Within r2SCAN, with a core hole, Nb6Fe7Al16 in Fm-3m (element: Al) is found to have a mean EB(Al 2p3/2) with the core hole included of 71.87 eV and a span of 2p3/2 XPS binding energies over all aluminum sites of 0.68 eV.